Computed values

At the harmonic transition-state theory on RPBE//rev-vdW-DF2 level, the reaction HCOOH* → COOH* + H* on Ru(0001) precovered with 2.0 CH2CHCHCH2 per nm² (1.02 nm² cell) (remark: any barrier to entering the layer is left out) shows a log10(s_r) at 300 °C, with s_r the reactive sticking coefficient without blocking by the layer of -8.4. According to harmonic transition-state theory on r2SCAN+rVV10//rev-vdW-DF2, the reaction Ir(MeCp)(cod)* → Ir(cyclo[CCH2CH2CHCHCH2CH2CH])(MeCp)* + H* on Ir(211) precovered with 7.7 NH per nm² (1.82 nm² cell, cod: 1,5-cyclooctadiene) (remark: the same calculation in rev-vdW-DF2 missed its lab check on clean surfaces' barriers; any barrier to entering the layer is left out; DFT didn't follow the whole path; may be too fast, as any rise to the separated fragments isn't counted) has a log10(s_r) at 300 °C, with s_r the reactive sticking coefficient without blocking by the layer of -0.3. At the harmonic transition-state theory on r2SCAN+rVV10//rev-vdW-DF2 level, the reaction Co(Me-amd)2* → Co(Me-amd)* + Me-amd* on Si-terminated CoSi2(111) precovered with 8.1 H per nm² (1.49 nm² cell, Me-amd: N,N'-dimethylacetamidinate) (remark: the same calculation in rev-vdW-DF2 missed its lab check on clean surfaces' barriers; the layer has a lower arrangement that the search missed; the saddle has no imaginary mode on a rigid slab; may be too fast, as any rise to the separated fragments isn't counted; may be bound too weakly, as this method favours another spin) shows a log10(s_r) at 300 °C, with s_r the reactive sticking coefficient without blocking by the layer of 0.0. At the harmonic transition-state theory on RPBE//rev-vdW-DF2 level, the reaction HCHO* → CH2* + O* on Mo(110) precovered with 1.7 C6H6 per nm² (1.75 nm² cell) (remark: any barrier to entering the layer is left out) shows a log10(s_r) at 300 °C, with s_r the reactive sticking coefficient without blocking by the layer of 0.0. According to harmonic transition-state theory on r2SCAN+rVV10//rev-vdW-DF2, the reaction Al(CH3)3* → Al(CH3)2* + CH3* on Al-terminated RuAl(100) precovered with 2.5 Me-amd per nm² (1.61 nm² cell, Me-amd: N,N'-dimethylacetamidinate) (remark: the same calculation in rev-vdW-DF2 missed its lab check on clean surfaces' barriers; the layer rearranges into a higher form than its reference, and a lower one may exist; any barrier to entering the layer is left out) has a log10(s_r) at 300 °C, with s_r the reactive sticking coefficient without blocking by the layer of -5.8. According to harmonic transition-state theory on r2SCAN+rVV10//rev-vdW-DF2, the reaction RuO4* → RuO3* + O* on Ru/Si-terminated CsCl-type RuSi(110) precovered with 4.1 N(CH3)2 per nm² (0.97 nm² cell) (remark: the same calculation in rev-vdW-DF2 missed its lab check on clean surfaces' barriers; the surface itself rearranges; the layer rearranges into a higher form than its reference, and a lower one may exist; only an estimate, as no saddle converged; may be too fast, as any rise to the separated fragments isn't counted) has a log10(s_r) at 300 °C, with s_r the reactive sticking coefficient without blocking by the layer of 0.0. At the harmonic transition-state theory on r2SCAN+rVV10//rev-vdW-DF2 level, the decomposition of *HCOOH to *HCO and *OH on PF3-modified Rh(111) (PF3 coverage 3.0 nm⁻²) (1.01 nm² cell) (remark: the same calculation in rev-vdW-DF2 missed its lab check on clean surfaces' barriers; the barrier may be too high, as the path starts above the reactants' lowest state; any barrier to entering the layer is left out; the slab's lower magnetic state isn't used) shows a log10(s_r) at 300 °C, with s_r the reactive sticking coefficient without blocking by the layer of -0.3. According to harmonic transition-state theory on rev-vdW-DF2, the reaction WOCl4* → WCl4* + O* on Si-terminated tetragonal WSi2(112) precovered with 4.8 CH3 per nm² (1.24 nm² cell) (remark: this method missed its lab check on clean surfaces' barriers; may be too fast, as any rise to the separated fragments isn't counted) has a log10(s_r) at 300 °C, with s_r the reactive sticking coefficient without blocking by the layer of -10.9. According to harmonic transition-state theory on optB88-vdW//rev-vdW-DF2, the reaction Si2H6* → SiH3SiH2* + H* on Si-terminated tetragonal MoSi2(112) precovered with 6.5 Br per nm² (1.24 nm² cell) (remark: the same calculation in rev-vdW-DF2 missed its lab check on clean surfaces' barriers; the layer has a lower arrangement that the search missed; the surface itself rearranges) has a log10(s_r) at 300 °C, with s_r the reactive sticking coefficient without blocking by the layer of -9.0. At the harmonic transition-state theory on RPBE//rev-vdW-DF2 level, *Ta(CH3)3Cl2 decomposition to *Ta(CH3)2Cl2 + *CH3 over the Si-terminated (10-12) facet of TaSi2 already covered by 7.9 Cl adatoms per nm² (1.53 nm² cell) (remark: the surface itself rearranges; counts from the reactant's rearranged layer; the top may be too high, as its layer is in a higher form than the reactant's; may include a further rebuilding of the surface; DFT didn't follow the whole path; may be too fast, as any rise to the separated fragments isn't counted) shows a log10(s_r) at 300 °C, with s_r the reactive sticking coefficient without blocking by the layer of -22.0. According to harmonic transition-state theory on RPBE//rev-vdW-DF2, the reaction Cu(hfac)(cod)* → Cu(hfac)* + cod* on Al-terminated θ-CuAl2(001) precovered with 3.8 C2H5 per nm² (1.83 nm² cell, cod: 1,5-cyclooctadiene, hfac: hexafluoroacetylacetonate) (remark: the surface itself rearranges; the layer rearranges into a higher form than its reference, and a lower one may exist; may be too fast, as any rise to the separated fragments isn't counted; further bonds break past the saddle) has a log10(s_r) at 300 °C, with s_r the reactive sticking coefficient without blocking by the layer of -21.5. According to harmonic transition-state theory on RPBE//rev-vdW-DF2, the reaction CoCp2* → Co(Cp)* + (Cp)* on Co/Si-terminated CoSi(100) precovered with 5.1 CH3 per nm² (1.56 nm² cell) (remark: a lower path may have been missed; DFT didn't follow the whole path; may be too fast, as any rise to the separated fragments isn't counted) has a log10(s_r) at 300 °C, with s_r the reactive sticking coefficient without blocking by the layer of -32.4. At the harmonic transition-state theory on r2SCAN+rVV10//rev-vdW-DF2 level, the dissociation of adsorbed SiH3N(CH3)2 into adsorbed N(CH3)2 and SiH3 on the Ni/Si-terminated NiSi(111) surface bearing 2.6 PF3 per nm² (1.16 nm² cell) (remark: the same calculation in rev-vdW-DF2 missed its lab check on clean surfaces' barriers; the saddle has no imaginary mode on a rigid slab; the layer rearranges into a higher form than its reference, and a lower one may exist; may be too fast, as any rise to the separated fragments isn't counted) shows a log10(s_r) at 300 °C, with s_r the reactive sticking coefficient without blocking by the layer of 0.0. According to harmonic transition-state theory on rev-vdW-DF2, AlCl2F* → AlCl2* + F* on Al/Ir-terminated IrAl(110) with 11.7 F/nm² preadsorbed (1.02 nm² cell) (remark: this method missed its lab check on clean surfaces' barriers; the layer has a lower arrangement that the search missed; the surface itself rearranges; the layer rearranges into a higher form than its reference, and a lower one may exist; may include a further rebuilding of the surface; any barrier to entering the layer is left out; only an estimate, as no saddle converged; may be too fast, as any rise to the separated fragments isn't counted) has a log10(s_r) at 300 °C, with s_r the reactive sticking coefficient without blocking by the layer of -4.2. According to harmonic transition-state theory on RPBE//rev-vdW-DF2, the reaction TiCpCl3* → TiCpCl2* + Cl* on Al-terminated Al3Ti(110) precovered with 17.1 H per nm² (1.4 nm² cell) (remark: the layer rearranges into a higher form than its reference, and a lower one may exist; the search may have missed a lower arrangement of the layer; any barrier to entering the layer is left out; may be too fast, as any rise to the separated fragments isn't counted) has a log10(s_r) at 300 °C, with s_r the reactive sticking coefficient without blocking by the layer of -9.1. According to harmonic transition-state theory on optB88-vdW//rev-vdW-DF2, the elementary step SiH2Cl2* → SiHCl2* + H* on the Si termination of NbSi2(10-12) at 16.3 nm⁻² F precoverage (1.53 nm² cell) (remark: the same calculation in rev-vdW-DF2 missed its lab check on clean surfaces' barriers; the layer has a lower arrangement that the search missed; the surface itself rearranges; counts from the reactant's rearranged layer; may include a further rebuilding of the surface; no saddle, and the path may rise further) has a log10(s_r) at 300 °C, with s_r the reactive sticking coefficient without blocking by the layer of -10.8.